First-principles data

Calculations on a Ga atom (bonded to 4 O; 2.92 Å from the defect) at interstitial H (charge +1; as a hydroxyl; nearest metals Zn at 2.4 Å, In at 2.6 Å, In at 2.7 Å, Ga at 2.9 Å and In at 3.4 Å) in low-density a-InGaZnO4 (ρ = 5.53 g/cm³) with r2SCAN (remark: such values missed their lab check; a learned potential made the glass; includes a lasting rearrangement of the glass) yield a ⁷¹Ga quadrupole coupling constant (C_Q) of -12.3 MHz and an EFG tensor asymmetry of 0.81.